- copper iron cobalt selenide (CuFeCo₄Se₈) (I4̄m2), neutral point defect V_Se (next to 3 Co and 1 Fe), 28-atom simulation cell, with respect to the elemental phases: r2SCAN+rVV10 (remark: not the ground state; doubtful: it includes the strain energy of another functional's geometry) formation enthalpy 2.9 eV
- La₅Ga₂Sn intermetallic (I4/mcm), neutral point defect V_La (6-fold site), 32-atom simulation cell, with respect to the elemental phases: MACE-MPA-0 (machine-learned potential) formation enthalpy 1.7 eV
- yttrium scandium selenide (YScSe₂) (R3m), neutral point defect Hᵢ, 28-atom simulation cell, with respect to the elemental phases: GGA-PBEsol formation enthalpy -0.6 eV
- TiTaW₂ intermetallic (P4mm), neutral point defect W_Ti, 32-atom simulation cell, with respect to the elemental phases: HSE (remark: doubtful: it includes the strain energy of another functional's geometry) formation enthalpy -0.7 eV
- platinum bismuth antimonide (Pt₂BiSb) (P6̄m2), neutral point defect V_Bi, 32-atom simulation cell, with respect to the elemental phases: r2SCAN+SOC (remark: doubtful: it includes the strain energy of another functional's geometry) formation enthalpy 1.7 eV
- Sc₃Zn₂Ga intermetallic (P3̄m1), neutral point defect Zn_Ga, 36-atom simulation cell, with respect to the elemental phases: r²SCAN formation enthalpy 0.6 eV
- SrNi2Ge (P63/mmc), neutral Sr vacancy, 32-atom cell, from the pure elements: MACE-MPA-0 (machine-learned potential) formation enthalpy 2.6 eV
- SrCr2As2 (I4/mmm), neutral Cr interstitial, 25-atom cell, from the pure elements: r2SCAN+rVV10 (remark: not the ground state; doubtful: it includes the strain energy of another functional's geometry) formation enthalpy 2.3 eV
- RuRhAl₂ intermetallic (Fm3̄m), neutral point defect Al_Rh, 32-atom simulation cell, with respect to the elemental phases: AM05 (remark: doubtful: it includes the strain energy of another functional's geometry) formation enthalpy 1.4 eV
- zirconium iron silicide (ZrFe₁₀Si₂) (C2/m), neutral point defect V_Si, 26-atom simulation cell, with respect to the elemental phases: GGA-PBEsol (remark: doubtful: it relaxed to a cell whose proportions differ from the given one's by over 8%) formation enthalpy 3.6 eV
- Pb4SnS4Se (Cm), neutral S interstitial, 30-atom cell, from the pure elements: PET-MAD-S 1.6 (machine-learned potential) formation enthalpy 1.2 eV
- francium manganese fluoride (FrMnF₃) (Pm3̄m), neutral point defect V_F, 30-atom simulation cell, with respect to the elemental phases: r²SCAN formation enthalpy 6.2 eV